{"formula": "CNH* -> NH* + C* at the Si-terminated tetragonal WSi2 (112) surface", "xc": "RPBE//rev-vdW-DF2", "remark": "not checked against measurements; the surface itself rearranges", "reaction energy for separately adsorbed reactants and products [eV]": -0.29}
{"formula": "dissociation of adsorbed RhCl3 into adsorbed RhCl2 and Cl on Rh(211)", "xc": "r²SCAN+rVV10//rev-vdW-DF2", "remark": "this method puts whole depositions too far uphill; the slab's lower magnetic state isn't used", "reaction energy for separately adsorbed reactants and products [eV]": -0.48}
{"formula": "surface reaction BHBr_ads → BH_ads + Br_ads on single-crystal W(110)", "xc": "optB88-vdW//rev-vdW-DF2", "remark": "not checked against measurements", "reaction energy for separately adsorbed reactants and products [eV]": -0.93}
{"formula": "reaction Ru(tmm)* → Ru* + tmm* on Ru(10-15)", "case": "tmm: trimethylenemethane", "xc": "rev-vdW-DF2", "remark": "this method puts whole depositions too far uphill", "reaction energy for separately adsorbed reactants and products [eV]": -0.05}
{"formula": "NH2/NH-terminated amorphous Si3N4 (4.3 NH2/nm², 4.3 NH/nm²)", "case": "reaction Si(OH)(OtBu)3 → C12H27O4Si* + H* (by O-H scission, opening one of the surface's Si-N bonds; Si(OH)(OtBu)3 = tris(tert-butoxy)(hydroxy)silane), surface cell area 1.16 nm²", "xc": "optB88-vdW//r²SCAN+rVV10", "remark": "not checked against measurements; its edge-sharing tetrahedra may be unusually reactive; one patch of a glass that a learned potential made; the slab has a lower form", "reaction energy with the products still adsorbed and the surface annealed, referenced to the separated reactants [eV]": -2.09}
{"formula": "the reaction SiH* → H* + Si* on Si-terminated PtSi(011) (axes b < a < c)", "xc": "RPBE//rev-vdW-DF2", "remark": "not checked against measurements", "reaction energy for separately adsorbed reactants and products [eV]": -0.44}
{"formula": "stepped (0001) surface of 4H-SiC (bilayer step height), all other surface sites capped by H", "case": "reaction PH2* → PH* + H* (decomposition of an adsorbed fragment; the group's H moves to a surface C atom that is two bonds from its site) at two neighbouring atoms of a step's edge (C-PH2 and bare C), 2.62 nm² supercell", "xc": "r²SCAN+rVV10", "remark": "not checked against measurements", "energy of reaction [eV]": -1.05}
{"formula": "reaction of Ni(tmeda)Cl2* with AlCl3* to form Ni(tmeda)Cl* and AlCl4* on Al/Ni-terminated NiAl(110)", "case": "tmeda: tetramethylethylenediamine", "xc": "r²SCAN+rVV10//rev-vdW-DF2", "remark": "this method puts whole depositions too far uphill", "reaction energy for separately adsorbed reactants and products [eV]": -0.14}